Simulation summary

SnSiO4 in F-43m by PBE → effective mass of electrons 0.47 m₀